Relaxed structures from a DFT study of interstitial Ag at the Zn core of the 30° Shockley partial in ZnS (F-43m)

They can include metastable forms and reference structures, such as a clean host or a free molecule. Learned potentials proposed many of the starting structures, and made any amorphous part.

The defect in the perfect supercell (AgS288Zn288, charge +1), relaxed in r2SCAN:
577
Lattice="19.8046 -18.672 0 19.8046 18.672 0 0 0 15.2456" pbc="T T T"
S 19.806 -16.336 0
Zn 22.011 -15.559 0
S 15.411 -13.195 0
S 22.002 -13.227 0
Zn 24.203 -12.454 0
Zn 17.617 -12.429 0
S 11.001 -10.102 0
S 17.605 -10.102 -0.001
S 24.196 -10.121 0
Zn 26.394 -9.356 0
Zn 13.203 -9.326 -0.001
Zn 19.806 -9.33 0
S 13.202 -6.995 0
S 19.801 -6.999 0
S 26.381 -7.02 0
Zn 28.579 -6.285 0
Zn 8.803 -6.219 0
Zn 15.402 -6.219 0
Zn 21.999 -6.225 0
S 8.803 -3.887 0
S 15.401 -3.887 0
S 21.995 -3.891 0
S 28.478 -3.936 0.001
S 35.246 -3.918 -0.001
Zn 30.586 -3.19 0.001
Zn 4.41 -3.111 -0.001
Zn 11.003 -3.109 0
Zn 17.6 -3.111 0
Zn 24.188 -3.111 0.001
S 4.403 -0.778 0
S 11.002 -0.775 -0.001
S 17.603 -0.777 0
S 24.201 -0.779 0.001
S 30.769 -0.751 0.001
S 37.418 -0.776 0
Zn 0.02 0.006 0
Zn 6.605 0.001 0
Zn 13.203 0 0
Zn 19.802 -0.001 0
Zn 26.392 0.005 0.001
Zn 33.007 0.235 0.001
S 6.601 2.335 0
S 13.203 2.335 0
S 19.806 2.332 0
S 26.406 2.334 0
S 33.007 2.471 0
Zn 8.802 3.11 0
Zn 15.404 3.108 0
Zn 22.004 3.111 0
Zn 28.598 3.124 0
Zn 35.256 3.16 0
S 8.8 5.445 0
S 15.405 5.444 0
S 22.008 5.444 0
S 28.606 5.451 0
Zn 11.001 6.215 0
Zn 17.606 6.215 0
Zn 24.206 6.224 0
Zn 30.8 6.243 0
S 11 8.554 0
S 17.609 8.552 0.001
S 24.208 8.557 0
Zn 13.203 9.313 0.001
Zn 19.81 9.329 0
Zn 26.407 9.338 0
S 13.204 11.659 0
S 19.809 11.667 0
S 26.408 11.671 -0.001
Zn 15.412 12.4 0
Zn 22.013 12.445 0
S 22.012 14.78 -0.001
Zn 17.651 15.568 -0.001
Zn 18.718 -15.55 1.907
S 18.705 -13.221 1.906
S 25.304 -13.228 1.906
Zn 14.305 -12.43 1.911
Zn 20.908 -12.445 1.907
S 14.302 -10.102 1.907
S 20.901 -10.113 1.906
S 27.502 -10.119 1.906
Zn 9.9 -9.326 1.906
Zn 16.504 -9.327 1.906
Zn 23.101 -9.339 1.907
S 9.902 -6.996 1.905
S 16.501 -6.997 1.906
S 23.096 -7.006 1.907
S 29.699 -7.012 1.908
Zn 31.903 -6.273 1.91
Zn 12.103 -6.218 1.906
Zn 18.701 -6.221 1.906
Zn 25.292 -6.233 1.911
S 5.505 -3.89 1.904
S 12.102 -3.886 1.905
S 18.699 -3.889 1.906
S 25.276 -3.897 1.913
S 31.89 -3.918 1.936
Zn 7.706 -3.109 1.905
Zn 14.302 -3.109 1.906
Zn 20.896 -3.112 1.907
Zn 27.454 -3.105 1.946
S 1.105 -0.779 1.907
S 7.703 -0.776 1.905
S 14.303 -0.776 1.905
S 20.903 -0.78 1.906
S 27.494 -0.778 1.91
S 34.127 -0.752 1.936
Zn 3.309 0.001 1.906
Zn 9.903 0.001 1.905
Zn 16.503 -0.001 1.905
Zn 23.099 0 1.908
Zn 29.678 0.021 1.939
Zn 36.352 0.02 1.911
S 3.301 2.334 1.906
S 9.902 2.335 1.906
S 16.504 2.334 1.906
S 23.106 2.333 1.906
S 29.702 2.345 1.909
S 36.313 2.344 1.908
Zn 5.503 3.111 1.906
Zn 12.103 3.109 1.906
Zn 18.705 3.107 1.905
Zn 25.302 3.115 1.906
Zn 31.882 3.16 1.946
S 12.102 5.445 1.906
S 18.707 5.442 1.905
S 25.307 5.446 1.905
S 31.902 5.477 1.913
Zn 7.7 6.217 1.907
Zn 14.304 6.214 1.906
Zn 20.907 6.22 1.905
Zn 27.504 6.23 1.907
S 14.305 8.553 1.907
S 20.908 8.555 1.905
S 27.507 8.561 1.906
Zn 9.897 9.318 1.908
Zn 16.51 9.316 1.907
Zn 23.109 9.334 1.905
S 16.513 11.658 1.909
S 23.109 11.668 1.905
Zn 18.718 12.438 1.907
Zn 25.31 12.448 1.905
S 18.718 14.777 1.908
Zn 20.925 15.56 1.906
Zn 34.218 -3.189 2.087
S 19.807 -16.336 3.812
Zn 22.011 -15.557 3.812
S 15.403 -13.22 3.812
S 22.005 -13.225 3.812
Zn 17.606 -12.441 3.812
Zn 24.206 -12.449 3.812
S 11 -10.1 3.814
S 17.601 -10.111 3.811
S 24.203 -10.115 3.811
Zn 13.202 -9.326 3.813
Zn 19.802 -9.334 3.812
Zn 26.402 -9.341 3.813
S 13.201 -6.996 3.812
S 19.799 -7.002 3.812
S 26.401 -7.005 3.812
Zn 8.803 -6.219 3.811
Zn 15.402 -6.219 3.812
Zn 21.997 -6.226 3.814
Zn 28.597 -6.233 3.817
S 8.804 -3.887 3.81
S 15.401 -3.887 3.812
S 21.992 -3.893 3.815
S 28.596 -3.894 3.816
Zn 4.412 -3.111 3.81
Zn 11.004 -3.109 3.811
Zn 17.6 -3.111 3.812
Zn 24.184 -3.112 3.822
Zn 30.782 -3.104 3.844
S 4.404 -0.778 3.811
S 11.003 -0.775 3.811
S 17.602 -0.778 3.811
S 24.199 -0.779 3.814
S 30.802 -0.775 3.818
S 37.419 -0.778 3.818
Zn 0.018 0.006 3.815
Zn 6.606 0.001 3.811
Zn 13.203 0 3.811
Zn 19.801 -0.002 3.812
Zn 26.391 0.006 3.82
Zn 32.99 0.022 3.845
S 6.601 2.335 3.812
S 13.203 2.335 3.811
S 19.806 2.331 3.811
S 26.403 2.336 3.813
S 33.007 2.346 3.816
Zn 8.803 3.11 3.812
Zn 15.404 3.108 3.811
Zn 22.004 3.111 3.811
Zn 28.596 3.124 3.82
Zn 35.213 3.125 3.817
S 8.801 5.445 3.812
S 15.405 5.443 3.812
S 22.007 5.444 3.81
S 28.605 5.453 3.813
Zn 11.002 6.216 3.813
Zn 17.607 6.213 3.811
Zn 24.206 6.224 3.811
Zn 30.799 6.246 3.822
S 17.61 8.55 3.812
S 11.002 8.554 3.813
S 24.208 8.557 3.81
Zn 13.203 9.316 3.815
Zn 19.811 9.328 3.812
Zn 26.407 9.339 3.811
S 13.207 11.659 3.817
S 19.812 11.665 3.811
S 26.408 11.671 3.81
Zn 15.418 12.384 3.829
Zn 22.015 12.445 3.811
S 22.015 14.78 3.811
Zn 17.668 15.567 3.827
S 35.276 -3.938 3.91
Zn 18.709 -15.555 5.718
S 18.703 -13.225 5.717
S 25.305 -13.225 5.718
Zn 14.303 -12.44 5.719
Zn 20.905 -12.446 5.717
S 14.302 -10.11 5.717
S 20.902 -10.114 5.717
S 27.505 -10.114 5.717
Zn 9.899 -9.325 5.72
Zn 16.502 -9.332 5.717
Zn 23.102 -9.337 5.717
S 9.901 -6.995 5.718
S 16.5 -7 5.717
S 23.102 -7.003 5.718
S 29.706 -7.003 5.717
Zn 12.101 -6.218 5.718
Zn 18.7 -6.223 5.718
Zn 25.299 -6.227 5.719
Zn 31.905 -6.235 5.722
S 5.508 -3.89 5.715
S 12.101 -3.886 5.717
S 18.698 -3.89 5.718
S 25.298 -3.892 5.719
S 31.908 -3.894 5.722
Zn 7.708 -3.108 5.716
Zn 14.301 -3.11 5.717
Zn 20.894 -3.112 5.72
Zn 27.491 -3.112 5.725
S 1.108 -0.779 5.719
S 7.704 -0.775 5.716
S 14.302 -0.776 5.717
S 20.901 -0.78 5.718
S 27.502 -0.779 5.719
S 34.111 -0.777 5.723
Zn 3.311 0.003 5.718
Zn 9.904 0.002 5.716
Zn 16.502 -0.002 5.717
Zn 23.097 0.001 5.72
Zn 29.694 0.009 5.728
Zn 36.316 0.006 5.722
S 3.302 2.335 5.718
S 9.902 2.336 5.717
S 16.504 2.332 5.717
S 23.104 2.333 5.718
S 29.705 2.338 5.718
S 36.309 2.335 5.717
Zn 5.504 3.113 5.717
Zn 12.103 3.109 5.718
Zn 18.705 3.105 5.716
Zn 25.3 3.116 5.719
Zn 31.901 3.126 5.725
S 12.103 5.445 5.718
S 18.708 5.439 5.715
S 25.305 5.447 5.717
S 31.906 5.454 5.718
Zn 7.701 6.222 5.718
Zn 14.304 6.213 5.718
Zn 20.907 6.219 5.716
Zn 27.502 6.231 5.719
S 14.307 8.551 5.72
S 20.91 8.553 5.716
S 27.506 8.562 5.718
Zn 9.899 9.33 5.718
Zn 16.512 9.31 5.723
Zn 23.11 9.333 5.716
S 16.521 11.647 5.73
S 23.111 11.667 5.715
Zn 18.721 12.436 5.72
Zn 25.311 12.449 5.716
S 18.732 14.773 5.729
Zn 20.932 15.56 5.721
Zn 34.097 -3.104 5.757
S 19.805 -16.338 7.622
Zn 22.009 -15.558 7.623
S 15.403 -13.224 7.622
S 22.004 -13.225 7.623
Zn 17.605 -12.443 7.623
Zn 24.205 -12.448 7.623
S 11 -10.108 7.623
S 17.602 -10.113 7.622
S 24.204 -10.114 7.622
Zn 13.201 -9.329 7.622
Zn 19.803 -9.335 7.622
Zn 26.403 -9.339 7.623
S 13.201 -6.999 7.622
S 19.801 -7.002 7.623
S 26.404 -7.003 7.623
Zn 8.802 -6.217 7.623
Zn 15.401 -6.221 7.623
Zn 22 -6.225 7.623
Zn 28.601 -6.229 7.623
S 8.803 -3.885 7.622
S 15.399 -3.889 7.623
S 21.999 -3.892 7.623
S 28.603 -3.892 7.623
S 35.226 -3.902 7.621
Zn 4.419 -3.11 7.622
Zn 11.003 -3.108 7.623
Zn 17.597 -3.112 7.623
Zn 24.194 -3.112 7.623
Zn 30.795 -3.111 7.623
S 4.407 -0.777 7.622
S 11.003 -0.775 7.622
S 17.601 -0.778 7.623
S 24.201 -0.779 7.623
S 30.807 -0.778 7.623
S 37.414 -0.78 7.623
Zn 0.01 0.003 7.622
Zn 6.608 0.003 7.622
Zn 13.203 0 7.623
Zn 19.8 -0.002 7.623
Zn 26.396 0.003 7.623
Zn 33.002 0.011 7.623
S 6.603 2.336 7.623
S 13.203 2.334 7.623
S 19.804 2.331 7.623
S 26.404 2.335 7.623
S 33.008 2.339 7.623
Zn 8.803 3.112 7.623
Zn 15.404 3.106 7.623
Zn 22.002 3.111 7.623
Zn 28.6 3.12 7.623
Zn 35.211 3.12 7.623
S 8.802 5.447 7.623
S 15.406 5.441 7.623
S 22.006 5.444 7.623
S 28.605 5.45 7.622
Zn 11.002 6.22 7.623
Zn 17.609 6.206 7.623
Zn 24.204 6.225 7.623
Zn 30.803 6.235 7.623
S 17.615 8.541 7.623
S 11.003 8.558 7.623
S 24.207 8.558 7.623
Zn 13.204 9.325 7.623
Zn 19.814 9.325 7.623
Zn 26.405 9.34 7.623
S 13.207 11.665 7.623
S 19.818 11.661 7.622
S 26.407 11.672 7.622
Zn 15.408 12.431 7.622
Zn 22.019 12.444 7.622
S 22.025 14.778 7.621
Zn 17.623 15.561 7.621
Zn 18.709 -15.555 9.527
S 18.703 -13.225 9.528
S 25.305 -13.225 9.528
Zn 14.303 -12.44 9.526
Zn 20.905 -12.446 9.528
S 14.302 -10.11 9.528
S 20.902 -10.114 9.528
S 27.505 -10.114 9.528
Zn 9.899 -9.325 9.525
Zn 16.503 -9.332 9.527
Zn 23.102 -9.337 9.528
S 9.901 -6.995 9.527
S 16.5 -7 9.528
S 23.102 -7.003 9.528
S 29.707 -7.003 9.528
Zn 12.101 -6.218 9.527
Zn 18.7 -6.223 9.527
Zn 25.299 -6.227 9.527
Zn 31.905 -6.235 9.523
S 5.508 -3.889 9.529
S 12.101 -3.886 9.528
S 18.698 -3.89 9.528
S 25.298 -3.892 9.527
S 31.909 -3.894 9.523
Zn 7.708 -3.108 9.529
Zn 14.301 -3.11 9.529
Zn 20.894 -3.112 9.526
Zn 27.491 -3.112 9.521
Zn 34.098 -3.104 9.485
S 1.108 -0.779 9.526
S 7.704 -0.775 9.528
S 14.302 -0.776 9.528
S 20.901 -0.78 9.528
S 27.502 -0.779 9.528
S 34.112 -0.777 9.523
Zn 3.311 0.003 9.527
Zn 9.905 0.002 9.528
Zn 16.502 -0.002 9.529
Zn 23.097 0.001 9.527
Zn 29.694 0.009 9.519
Zn 36.317 0.006 9.523
S 3.302 2.335 9.528
S 9.902 2.336 9.528
S 16.504 2.332 9.529
S 23.104 2.333 9.528
S 29.706 2.338 9.527
S 36.309 2.335 9.528
Zn 5.504 3.113 9.528
Zn 12.103 3.109 9.528
Zn 18.705 3.105 9.53
Zn 25.3 3.116 9.527
Zn 31.901 3.126 9.521
S 12.103 5.445 9.528
S 18.708 5.439 9.53
S 25.305 5.447 9.528
S 31.906 5.454 9.527
Zn 7.701 6.222 9.528
Zn 14.304 6.213 9.528
Zn 20.907 6.219 9.529
Zn 27.502 6.231 9.526
S 14.307 8.551 9.527
S 20.91 8.553 9.53
S 27.506 8.562 9.528
Zn 9.9 9.33 9.527
Zn 16.513 9.31 9.524
Zn 23.11 9.334 9.53
S 16.521 11.646 9.514
S 23.111 11.668 9.53
Zn 18.721 12.436 9.525
Zn 25.311 12.449 9.529
S 18.733 14.773 9.513
Zn 20.933 15.56 9.522
S 35.278 -3.939 11.331
S 19.807 -16.336 11.432
Zn 22.011 -15.557 11.433
S 15.403 -13.22 11.433
S 22.005 -13.225 11.434
Zn 17.606 -12.441 11.433
Zn 24.206 -12.449 11.434
S 11 -10.1 11.431
S 17.602 -10.111 11.433
S 24.203 -10.114 11.433
Zn 13.202 -9.326 11.431
Zn 19.802 -9.334 11.433
Zn 26.402 -9.341 11.433
S 13.201 -6.996 11.433
S 19.799 -7.002 11.433
S 26.401 -7.004 11.433
Zn 8.803 -6.219 11.434
Zn 15.402 -6.219 11.433
Zn 21.997 -6.226 11.432
Zn 28.597 -6.233 11.429
S 8.804 -3.887 11.435
S 15.401 -3.887 11.434
S 21.992 -3.893 11.432
S 28.596 -3.893 11.43
Zn 4.412 -3.111 11.434
Zn 11.004 -3.108 11.434
Zn 17.6 -3.111 11.434
Zn 24.184 -3.112 11.424
Zn 30.783 -3.103 11.401
S 4.404 -0.777 11.434
S 11.003 -0.775 11.434
S 17.602 -0.778 11.434
S 24.199 -0.779 11.433
S 30.803 -0.775 11.429
S 37.42 -0.778 11.428
Zn 0.018 0.006 11.43
Zn 6.606 0.002 11.434
Zn 13.203 0 11.434
Zn 19.801 -0.002 11.435
Zn 26.391 0.005 11.427
Zn 32.991 0.021 11.402
S 6.601 2.335 11.434
S 13.203 2.335 11.434
S 19.806 2.331 11.435
S 26.403 2.336 11.433
S 33.007 2.346 11.43
Zn 8.803 3.11 11.434
Zn 15.404 3.107 11.434
Zn 22.003 3.111 11.435
Zn 28.596 3.124 11.426
Zn 35.213 3.125 11.428
S 8.801 5.446 11.434
S 15.405 5.443 11.434
S 22.007 5.444 11.435
S 28.605 5.453 11.432
Zn 11.002 6.216 11.434
Zn 17.607 6.213 11.434
Zn 24.206 6.224 11.434
Zn 30.799 6.245 11.424
S 17.61 8.55 11.434
S 11.002 8.555 11.433
S 24.208 8.557 11.435
Zn 13.203 9.317 11.431
Zn 19.811 9.328 11.435
Zn 26.407 9.339 11.434
S 13.207 11.66 11.428
S 19.811 11.665 11.434
S 26.408 11.671 11.435
Zn 15.419 12.383 11.417
Zn 22.015 12.445 11.434
S 22.015 14.78 11.433
Zn 17.67 15.567 11.416
Zn 34.222 -3.191 13.154
Zn 18.718 -15.55 13.337
S 18.705 -13.221 13.339
S 25.304 -13.227 13.34
Zn 14.306 -12.43 13.334
Zn 20.908 -12.445 13.339
S 14.302 -10.102 13.338
S 20.901 -10.113 13.339
S 27.502 -10.119 13.34
Zn 9.9 -9.326 13.338
Zn 16.504 -9.327 13.338
Zn 23.101 -9.339 13.338
S 9.902 -6.996 13.339
S 16.501 -6.997 13.339
S 23.096 -7.005 13.339
S 29.699 -7.011 13.338
Zn 31.903 -6.272 13.336
Zn 12.102 -6.218 13.339
Zn 18.701 -6.221 13.339
Zn 25.292 -6.233 13.335
S 5.505 -3.89 13.34
S 12.102 -3.886 13.34
S 18.699 -3.889 13.34
S 25.276 -3.897 13.333
S 31.89 -3.917 13.309
Zn 7.706 -3.109 13.34
Zn 14.302 -3.109 13.34
Zn 20.896 -3.112 13.339
Zn 27.454 -3.105 13.3
S 1.105 -0.779 13.338
S 7.703 -0.776 13.34
S 14.303 -0.776 13.34
S 20.903 -0.78 13.34
S 27.494 -0.777 13.337
S 34.128 -0.752 13.309
Zn 3.31 0.002 13.339
Zn 9.903 0.001 13.339
Zn 16.503 -0.001 13.34
Zn 23.099 0 13.339
Zn 29.678 0.02 13.309
Zn 36.352 0.019 13.335
S 3.301 2.334 13.339
S 9.902 2.335 13.34
S 16.504 2.334 13.34
S 23.106 2.333 13.341
S 29.702 2.345 13.336
S 36.314 2.344 13.338
Zn 5.503 3.111 13.339
Zn 12.103 3.109 13.34
Zn 18.705 3.107 13.341
Zn 25.302 3.115 13.339
Zn 31.882 3.16 13.3
S 12.102 5.445 13.34
S 18.707 5.442 13.341
S 25.307 5.446 13.34
S 31.902 5.477 13.333
Zn 7.7 6.217 13.339
Zn 14.304 6.214 13.34
Zn 20.907 6.22 13.34
Zn 27.504 6.23 13.338
S 14.305 8.553 13.339
S 20.908 8.555 13.341
S 27.507 8.561 13.34
Zn 9.897 9.318 13.338
Zn 16.51 9.316 13.339
Zn 23.109 9.334 13.341
S 16.513 11.658 13.337
S 23.109 11.668 13.34
Zn 18.718 12.438 13.337
Zn 25.31 12.449 13.34
S 18.718 14.777 13.336
Zn 20.925 15.56 13.338
Ag 33.003 -2.331 15.241
